First-principles data

PET-OMat-S (machine-learned potential) gives TaCrN2 (P3m1, trigonal) a volume of 12.0 A^3/atom. DFT (PBEsol) predicts that In substituting for Si (site 2 of 2) in Si5GeN8 (I-4) (20% In) has a total spin moment per cell of 0.986 Bohr magnetons and a largest atomic spin magnetic moment of 0.108 Bohr magnetons. DFT (PBE) predicts that neutral Va_Sc (site 1 of 2) in YScAlN3 (C2/m, monoclinic) (36 atoms/cell) (remark: doubtful: the moment doesn't fit the electron count, so bands are partly filled on this k-mesh) has a total spin moment per cell of 1.128 Bohr magnetons and a largest atomic spin magnetic moment of 0.196 Bohr magnetons. DFT (PBE) predicts that neutral Va_N in Zr4Al2CN (P-3m1, trigonal) (32-atom supercell, referenced to the pure elements) (remark: doubtful: it includes the strain energy of another functional's geometry) has a formation enthalpy of 4.93 eV.